Simulation summary

At the PET-OMAD-S+D3(BJ) (machine-learned potential) level, In2GaTeSe2 [P3m1] (+1.6% uniaxial strain along [11-20]) shows a lowest optical phonon at the zone centre (negative if imaginary) of 12.02 cm⁻¹.
According to SevenNet-0 (machine-learned potential), monoclinic MgCd$_2$ZnSO$_3$ [Pm] (+1.6% strain along the [010] axis, no transverse cell relaxation) has an energy relative to the unstrained cell of 1.518 meV/atom and a uniaxial stress, positive in tension of 1.832 GPa.